Calculated properties

According to HSE06-D3//r²SCAN+rVV10, Cl* on clean AlN(10-10) (θ = 1.08 nm⁻²) (remark: not checked against measurements) has an electronic adsorption energy ΔE_ads, exothermic negative of -3.18 eV and an adsorption energy using one-half the total energy of free Cl2 as the zero of -1.87 eV. According to r²SCAN+rVV10, fluorinated α-Al2O3(0001) (15.3 bridging F/nm²) with adsorbed CF3COOH (adsorbed without dissociation, 0.73/nm²) (remark: not checked against measurements) has an electronic adsorption energy ΔE_ads, exothermic negative of -0.36 eV. At the RPBE//rev-vdW-DF2 level, tmeda adsorbed on Ni/Si-terminated NiSi(010) (axes b < a < c) (tmeda: tetramethylethylenediamine) (remark: the same calculation in rev-vdW-DF2 missed its lab check) shows an adsorbate binding energy (negative = attractive) of 0.38 eV and a ΔEf (vs. CH4(g), NH3(g), H2(g)) of 7.54 eV. According to r²SCAN+rVV10, clean In0.5Ga0.5As(110) with adsorbed SiH2Cl2 (adsorbed without dissociation, 0.69/nm²) (remark: this method missed its lab check; the alloy is an ordered stand-in; at best metastable, as a reacted form is lower in r2SCAN+rVV10) has an electronic adsorption energy ΔE_ads, exothermic negative of -0.57 eV. According to rev-vdW-DF2, SiClF3 surface species on a CoSi2(111) slab with silicon termination (remark: this method missed its lab check) has an adsorbate binding energy (negative = attractive) of -0.26 eV and a formation energy relative to HF(g), SiH4(g), HCl(g) and H2(g) of -4.90 eV. At the RPBE//rev-vdW-DF2 level, adsorbed Al(Me-amd)Cl2 on RhAl(110) with Al/Rh termination (Me-amd: N,N'-dimethylacetamidinate) (remark: the same calculation in rev-vdW-DF2 missed its lab check) shows an adsorbate binding energy (negative = attractive) of 0.09 eV and a formation energy (reference states: Al(s), CH4(g), NH3(g), HCl(g), H2(g)) of 2.09 eV. At the ωB97M-V//r²SCAN+rVV10 level, atomic Cl adsorbed on amorphous Si3N4 with 4.3 F and 4.3 NH per nm² (θ = 0.86 nm⁻²) (remark: not checked against measurements; one small patch, and a learned potential made the glass; the surface is metastable, as it has a lower form; a bond of the surface opens) shows an electronic adsorption energy ΔE_ads, exothermic negative of -1.69 eV and an adsorption energy using one-half the total energy of free Cl2 as the zero of -0.44 eV. At the r²SCAN+rVV10 level, PH3 on hydroxylated m-HfO2(-111) (2.3 terminal OH, 2.3 bridging OH, 2.3 H2O per nm²) (adsorbed without dissociation, 0.76/nm²) (remark: not checked against measurements) shows an electronic adsorption energy ΔE_ads, exothermic negative of -0.67 eV.